Calculated properties

1. Ta3Mo3Al2C4 in P3m1, trigonal: PBEsol density of states within about 0.4 eV of the Fermi level 0.572 states/eV per atom, shear modulus (Hill average) 126.8 GPa, Young's modulus (Hill average) 321.7 GPa, elastic constant C11 383.9 GPa, elastic constant C12 165.2 GPa, elastic constant C13 151.5 GPa
2. InScAl3N5 in R3m: AK13 mean electronic relative permittivity 5.044, long-wavelength refractive index (mean over directions) 2.246
3. TiNb2 in Cmmm, orthorhombic: PET-OMat-S (machine-learned potential) formation energy 0.04 eV per atom
4. TiMoCN in P4mm, tetragonal: SOGGA volume 9.7 Å³ per atom
5. RaPbSO6 in P312, trigonal: LDA formation energy -1.64 eV per atom
6. MgScCu4 in F-43m, -2% uniaxial strain along [111]: OFR2 density of states within about 0.2 eV of the Fermi level 0.515 states/eV per atom, energy relative to the unstrained cell 3.343 meV/atom, uniaxial stress, positive in tension -3.958 GPa
7. fluorite-type nickel disilicide, strained +6.75% in shear between [110] and [001]: r2SCAN mean distance to the nearest neighbour 2.294 Å, shortest distance from Ni to its first shell of neighbours 2.294 Å, longest distance from Ni to its first shell of neighbours 2.368 Å
8. Sr4ZnCd in Cmmm: PBEsol transverse speed of sound in a polycrystal 1.871 km/s, elastic Debye temperature 185.1 K
9. Hf3S5Te in P3m1: rev-vdW-DF2 calculated band gap 0.00 eV
10. Cs4TeSe in P4/mmm: HSE06 (remark: without LO-TO splitting) highest zone-center phonon frequency 91 cm⁻¹
11. AgCu2Al in Ama2, on the lattice of AgCu2Sn: SCAN density of states within about 0.2 eV of the Fermi level 0.347 states/eV per atom
12. W2IrCuAl2 in F222: vdW-DF-cx density of states within about 0.2 eV of the Fermi level 0.394 states/eV per atom
13. ZrNbSe2Te2 in P2/m, monoclinic: r²SCAN+D3(BJ) lowest optical phonon at the zone centre (negative if imaginary) 89.99 cm⁻¹
14. Ge3O4 in P21/c, monoclinic, +1.5% [001] uniaxial strain: rVV10 lowest optical phonon at the zone centre (negative if imaginary) 95.66 cm⁻¹
15. YPd5Si in P4/mmm, tetragonal: PBEsol volume 15.9 Å³ per atom
16. ScAuF4 in P4/mmm, tetragonal: WC mean electron effective mass 0.59 electron masses
17. AgGa3As2Se2 in P-4m2, tetragonal, keeping the AgAl3As2Se2 lattice: PBEsol calculated band gap 0.00 eV
18. InGa2AlP4 in Amm2: PET-OMat-S (machine-learned potential) volume 22.2 Å³ per atom
19. RhGaBr6 in C2, monoclinic: rVV10 formation energy -0.89 eV per atom
20. Ag2HgSnSeS3 in Cm, monoclinic: PET-OMAD-S+D3(BJ) (machine-learned potential) volume 23.8 Å³ per atom
21. KYSSe in R3m, rhombohedral: HSE06 calculated smallest direct gap 3.737 eV
22. RbTcF6 in Fm-3m, cubic, +1% (110) biaxial strain: PBEsol volume 25.6 Å³ per atom
23. Mn6AlGaN2 in Fm-3m, cubic: PBEsol net magnetic moment 0.57 μB per atom
24. CaLa2SiN in P4/mmm: PET-MAD-S 1.6 (machine-learned potential) bulk modulus 73 GPa
25. Al3N2Sb in I-4m2, tetragonal: HISS calculated band gap 0.00 eV
26. BaPtBiO6 in P312, trigonal, +1% [11-20] uniaxial strain: PBEsol (remark: without LO-TO splitting) highest zone-center phonon frequency 629 cm⁻¹
27. CaScAu2Ga2 in P-3m1, at 4 GPa: vdW-DF3-opt1 volume 18.7 Å³ per atom
28. Pb3CdSe2Te2 in R-3m, rhombohedral: r2SCAN hole mass (harmonic mean over directions) 0.331 m_e
29. BSi2As in I-42d, tetragonal: r2SCAN formation energy -0.09 eV per atom
30. Mg2STe in R3m, rhombohedral, +4.5% (0001) biaxial strain: r2SCAN (remark: without LO-TO splitting) highest zone-center phonon frequency 339 cm⁻¹
31. FeGa2 in Pmmm, orthorhombic: HSE06 net magnetic moment 0.00 μB per atom
32. MnRh2Ga in Fm-3m, +1.5% uniaxial strain along [001]: MACE-MPA-0 (machine-learned potential) volume 14.0 Å³ per atom